Computed values

With r2SCAN, we obtain for Al2Be7C2N4 in R-3c, no. 167 a magnetic moment per atom of 0.00 μB/atom.